Simulation summary

Calculations on Si59C33H8 glass (at.%, 2.323 g/cc) with DFT (r2SCAN) (remark: a learned potential made the glass) yield a zero-frequency dielectric constant of 13.129. Calculations on Ge9Sb17Se74 glass with r2SCAN+rVV10 (remark: a learned potential made the glass; its conductivities tend to be high) yield a minimum thermal conductivity κ_min at 300 K from the Cahill model of 0.25 W/m-K, a high-T Cahill-Watson-Pohl minimum thermal conductivity of 0.25 W/m-K, a longitudinal sound speed cL of 2.10 km s⁻¹ and a transverse elastic wave velocity of 1.14 km s⁻¹. Calculations on (La2O3)0.53(Al2O3)0.34(Ta2O5)0.13 glass with DFT (r2SCAN) (remark: a learned potential made the glass) yield a zero-frequency dielectric constant of 17.926. Calculations on (Y2O3)0.242(HfO2)0.385(ZrO2)0.373 glass with r2SCAN+rVV10 (remark: a learned potential made the glass) yield a harmonic heat capacity at 100 K of 0.155 kJ/(kg K), a harmonic heat capacity at 150 K of 0.236 kJ/(kg K), a harmonic heat capacity at 200 K of 0.297 kJ/(kg K), a harmonic heat capacity at 250 K of 0.341 kJ/(kg K), a harmonic heat capacity at 300 K of 0.372 kJ/(kg K) and a harmonic heat capacity at 400 K of 0.411 kJ/(kg K).